InS in I4/mcm / PET-MAD-S 1.6 (machine-learned potential) / formation energy per atom -0.60 eV per atom; vs measured: InS (Pnnm): formation enthalpy -33 kcal/mol, or -0.716 eV/atom (298 K)
LaTaO4 in Cmc21 / PBEsol / formation energy per atom -3.31 eV per atom